{"compound": "Sr2IrO4", "space_group": "P4/mmm", "method": "PBEsol", "remark": "doubtful: the gap is so narrow that the bands may be inverted", "mean electron effective mass [electron masses]": 7.96}
{"compound": "tetragonal La2Rh4CoAs3 (lanthanum rhodium cobalt arsenide)", "space_group": "P-4m2", "method": "MACE-MPA-0 (machine-learned potential)", "formation energy [eV per atom]": -0.84}
{"compound": "monoclinic Li2CdSiSe3Te", "space_group": "Cm", "method": "MACE-MPA-0 (machine-learned potential)", "lowest optical phonon at the zone centre (negative if imaginary) [cm⁻¹]": 45.37}
{"compound": "monoclinic ordered FeAl1.5Ga0.5", "space_group": "C2", "system": "same cell size and shape as Ru2Al3Ga", "method": "B1WC", "calculated smallest direct gap [eV]": 1.290}